Crystal  Symmetry  Functional  Remark  Highest zone-center phonon [cm⁻¹]
La2YCu3O6  C2/m  SevenNet-0 (machine-learned potential)  without LO-TO splitting  674